DFT results

Calculations on the reaction H2* → 2 H* on Ru(0001) precovered with 0.6 cymene per nm² (1.59 nm² cell, cymene: p-cymene) with optB88-vdW//rev-vdW-DF2 (remark: not checked against measurements) yield a reaction energy relative to isolated adsorbed species, without coadsorbate interactions of -0.61 eV. Calculations on the reaction HBpin → B(pin)* + H* (HBpin = pinacolborane) on bare Mo(110) (1.12 nm² cell) with rev-vdW-DF2//r2SCAN+rVV10 (remark: not checked against measurements) yield a reaction energy from the separated reactants to the adsorbed products of -2.00 eV.